{"formula": "CsAuTeSe₂", "sg": "C2/c", "xc": "PET-OMat-S (machine-learned potential)", "volume [Å3/atom]": 36.5}
{"formula": "Li₃As", "sg": "Pm3̄n", "xc": "HSE06", "theoretical band-gap energy [eV]": 1.53}
{"formula": "CsSrCl3", "sg": "P4/mbm", "xc": "DD-PBE0", "theoretical min. direct gap [eV]": 8.623}
{"formula": "Fe₂Co", "sg": "I4/mmm", "xc": "r2SCAN", "volume [Å3/atom]": 11.5}
{"formula": "NaGaGeO₄", "sg": "I4̄", "xc": "PBEsol", "double refraction (n_e − n_o)": 0.019}
{"formula": "TaNb₅", "sg": "Cmmm", "xc": "PBEsol", "D(E) averaged from about 0.2 eV below to about 0.2 eV above E_F [states/eV per atom]": 1.438, "shear modulus (VRH average) [GPa]": 38.45, "Young's modulus (Voigt–Reuss–Hill average) [GPa]": 108.0, "Drude plasma energy ħω_p averaged over directions [eV]": 8.441, "direction-averaged ρλ [10⁻¹⁶ Ω m²]": 4.318, "Hill-averaged Poisson ratio": 0.404}
{"formula": "LiFeF₆", "sg": "R3̄", "case": "+3.6% [0001]/[112̄0] shear strain", "xc": "r2SCAN", "net magnetization [μB/atom]": 0.38}
{"formula": "Ta₂W₄Nb", "sg": "R3̄m", "xc": "r2SCAN", "E_f [eV atom⁻¹]": -0.07}
{"formula": "Cd₂Zn₂SeTe₃", "sg": "Cm", "xc": "PET-MAD-S 1.6 (machine-learned potential)", "shear modulus (VRH average) [GPa]": 18.62, "Young's modulus (Voigt–Reuss–Hill average) [GPa]": 48.95, "Hill-averaged Poisson ratio": 0.315, "polycrystalline longitudinal sound velocity [km s⁻¹]": 3.495, "S-wave velocity of the polycrystalline material [km s⁻¹]": 1.817, "Debye temperature Θ_D from the average sound velocity [K]": 194.7}
{"formula": "SnTe₂", "sg": "I4/mmm", "xc": "HSE06", "theoretical band-gap energy [eV]": 0.00}
{"formula": "Na₂Mg₂PBi", "sg": "P4mm", "xc": "HSE06", "theoretical min. direct gap [eV]": 1.059}
{"formula": "CaSc₂Au₃", "sg": "P4/mmm", "xc": "r2SCAN", "remark": "doubtful; without LO-TO splitting", "highest phonon wavenumber at q = 0 (without LO–TO splitting) [cm-1]": 232}
{"formula": "Fe₂CoPd", "sg": "Cmmm", "xc": "MS0", "D(E) averaged from about 0.2 eV below to about 0.2 eV above E_F [states/eV per atom]": 0.614, "⟨v_F⟩ [10⁵ m/s]": 4.113, "spin polarization P close to the Fermi level [%]": -56.56, "largest local magnetic moment (spin contribution) [Bohr magnetons]": 2.952}
{"formula": "Cd4SSe2Te", "sg": "Amm2", "xc": "Stillinger-Weber (force field)", "shear modulus (VRH average) [GPa]": 29.08, "Young's modulus (Voigt–Reuss–Hill average) [GPa]": 73.50, "Hill-averaged Poisson ratio": 0.264, "polycrystalline longitudinal sound velocity [km s⁻¹]": 4.021, "S-wave velocity of the polycrystalline material [km s⁻¹]": 2.278, "Debye temperature Θ_D from the average sound velocity [K]": 247.1}
{"formula": "Ag2ZnSnS4", "sg": "I-42m", "case": "+1% biaxial strain in the (110) plane", "xc": "r2SCAN", "volume [Å3/atom]": 23.2}
{"formula": "ZrZnAl₂", "sg": "P4/mmm", "xc": "optB88-vdW", "volume [Å3/atom]": 17.0}